Q: What does SevenNet-0 (machine-learned potential) give for Ba₃CdV₂O₉ [#164]?
A: The volume is 14 Å³ per atom.

Task: estimate the PET-MAD-S 1.6 (machine-learned potential) result for ordered NiGa₀.₅Al₀.₅ [#123] ((110) biaxial strain, ε = -1%).
Answer: volume 12 Å³ per atom